DFT results

| Compound | Case | Theory | Remark | Result |
|---|---|---|---|---|
| the reaction Mo(CH2CHCH2)Cp(CO)2* + H* → Mo(CH2CHCH2)(CO)2* + CpH* on Mo(110) | - | harmonic transition-state theory on r²SCAN+rVV10//rev-vdW-DF2 | the same calculation in rev-vdW-DF2 missed its lab check on barriers; only an estimate, as no saddle converged | log10 of the forward rate constant in s⁻¹ (200 °C, per site at unit coverages) -19.1; log10 of the forward rate constant in s⁻¹ (300 °C, per site at unit coverages) -13.3; log10 of the forward rate constant in s⁻¹ (400 °C, per site at unit coverages) -9.2; log10 of the backward rate constant in s⁻¹ (300 °C, per site at unit coverages) -12.3 |
| antipolar Pbca Hf0.5Zr0.5O2 (100) slab in vacuum (6 cation layers) | orientation given in the axes of a 10.0 × 5.2 × 5.1 Å cell, Hf planes alternating with Zr planes, 4 H2O per surface, in-plane cell area 27 Å² | r²SCAN+rVV10 | not checked against measurements | mean bond length of O bound to 4 cations (at the surface) 2.17 Å; mean Bader charge of O bound to 4 cations (at the surface) -1.34 e; mean bond length of OH bound to 1 cation (at the surface) 2.02 Å; mean Bader charge of OH bound to 1 cation (at the surface) -0.66 e; mean bond length of OH bound to 2 cations (at the surface) 2.14 Å; mean Bader charge of OH bound to 2 cations (at the surface) -0.68 e |